First-principles data

Within r2SCAN meta-GGA, CoTe₂ (P-3m1, #164) (remark: doubtful) is found to have an average Fermi velocity of 5.925 10⁵ m/s. Within BEEF-vdW, AgSbSn (I4mm, #107) (remark: doubtful) is found to have an average Fermi velocity of 8.055 10⁵ m/s. Within DFT (PBEsol), ZrTe (P-6m2) is found to have an average Fermi velocity of 2.691 10⁵ m/s. Within HSE06 hybrid DFT, Sn₂Ag (R-3m, #166) (remark: doubtful) is found to have an average Fermi velocity of 10.67 10⁵ m/s. Within DFT (PBEsol), ordered Hf₀.₅Zr₀.₅Mo (Fm-3m, #225) (on the lattice of HfTaMo2) is found to have an average Fermi velocity of 4.691 10⁵ m/s, an intraband plasma frequency ωp (isotropic average) of 8.831 eV and a ρ0λ averaged over transport directions of 3.813 10⁻¹⁶ Ω m². LiAu₃ (P4/mmm, #123) (on the lattice of Au3Zn) was studied in DFT-LDA (remark: doubtful), where its average Fermi velocity equals 8.915 10⁵ m/s. Within HSE06 hybrid DFT, PtSb₂ (Fm-3m, #225) (remark: doubtful) is found to have an average Fermi velocity of 8.518 10⁵ m/s. ZnPt₂Hf (P4/mmm, #123) was studied in r2SCAN meta-GGA (remark: doubtful), where its average Fermi velocity equals 4.731 10⁵ m/s. Within WC, Al₂Y (P6/mmm, #191) is found to have an average Fermi velocity of 6.169 10⁵ m/s. InAgTe₂ (R-3m, #166) was studied in LDA (VWN), where its average Fermi velocity equals 6.889 10⁵ m/s. Ti2S (P-3m1) (on the lattice of Zr2S) was studied in HSE06 hybrid DFT (remark: doubtful), where its average Fermi velocity equals 2.495 10⁵ m/s. GaAuYLi (F-43m, #216) was studied in M11-L (remark: doubtful), where its average Fermi velocity equals 5.581 10⁵ m/s.